Calculated properties

According to SevenNet-l3i5 (machine-learned potential), tetragonal SrEuAu₄Sn₄ (space group P4mm, tetragonal) has a formation energy of -0.56 eV per atom.

According to r²SCAN, HfFe4Zr (space group F-43m) has a formation energy of -0.23 eV per atom.

At the GGA-PBEsol level, trigonal PbZn₇O₈ (space group P3m1, trigonal) shows a formation energy of -1.38 eV per atom.

At the DFT-LDA level, tetragonal Ce₂Pt₄ZnPb₃ (space group P-4m2, tetragonal) (remark: doubtful: it includes the strain energy of another functional's geometry) shows a formation energy of -0.40 eV per atom.

According to GGA-PBEsol, monoclinic Sb₃GaS₄Te₂ (space group Cm, monoclinic) has a formation energy of -0.10 eV per atom.

According to r²SCAN, trigonal SnCd₃STe₃ (space group P3m1, trigonal) has a formation energy of -0.47 eV per atom.

According to PET-OMAD-S (machine-learned potential), orthorhombic GeSc₂S₄ (space group Cccm, orthorhombic) has a formation energy of -1.41 eV per atom.

According to r²SCAN, Hf3V2C2N3 (space group R3m) (remark: doubtful: it includes the strain energy of another functional's geometry) has a formation energy of -1.37 eV per atom.

According to LAK, BaMnWO6 (space group P312) (remark: doubtful: it includes the strain energy of another functional's geometry) has a formation energy of -2.59 eV per atom.

At the PET-OMat-S (machine-learned potential) level, orthorhombic MnCo₅Tl₆ (space group Cmmm, orthorhombic) shows a formation energy of 0.59 eV per atom.

According to LAK, BaRa2Sc3Si3H3 (space group R3) (remark: doubtful: it includes the strain energy of another functional's geometry) has a formation energy of -0.46 eV per atom.

According to mBEEF, orthorhombic Mn₂CoPt₂Ni₃ (space group Amm2, orthorhombic) (remark: doubtful: it includes the strain energy of another functional's geometry) has a formation energy of -0.34 eV per atom.

At the GGA-PBEsol level, Ag5FI4 (space group I4/mmm) shows a formation energy of -0.35 eV per atom.

According to MACE-MPA-0 (machine-learned potential), ZrNi2Al5 (space group I4/mmm) has a formation energy of -0.59 eV per atom.

According to N12, orthorhombic Fe₃Pt₂PdNi₆ (space group Pmm2, orthorhombic) (remark: doubtful: it includes the strain energy of another functional's geometry) has a formation energy of -0.09 eV per atom.

At the GGA-PBEsol level, hexagonal CuLaPd (space group P-62m, hexagonal) shows a formation energy of -0.49 eV per atom.

According to PET-OMAD-S (machine-learned potential), AgGe (space group P6/mmm) has a formation energy of 0.34 eV per atom.

At the HSE level, orthorhombic Mn₃Al₂Ge (space group Cmmm, orthorhombic) (remark: doubtful: it includes the strain energy of another functional's geometry) shows a formation energy of 0.10 eV per atom.

According to r²SCAN+rVV10, tetragonal Ag₄In₃ (space group I4/mmm, tetragonal) (remark: doubtful: it includes the strain energy of another functional's geometry) has a formation energy of -0.02 eV per atom.

According to MS-B86bl, orthorhombic V₂MoC₂ (space group Cmc2₁, orthorhombic) (remark: doubtful: it includes the strain energy of another functional's geometry) has a formation energy of -0.38 eV per atom.

At the DFT-LDA level, tetragonal W₂RuNi (space group P4/mmm, tetragonal) shows a formation energy of -0.01 eV per atom.

At the rVV10 level, Sn3Te4 (space group P21/c) shows a formation energy of -0.15 eV per atom.

At the HSE level, tetragonal ordered Mg₀.₂₅Cd₀.₅Zn₀.₂₅S (space group P-42m, tetragonal) shows a formation energy of -0.98 eV per atom.

At the GGA-PBEsol level, orthorhombic ordered ZrSiTe₀.₅Se₀.₂₅S₀.₂₅ (space group Aem2, orthorhombic) shows a formation energy of -1.04 eV per atom.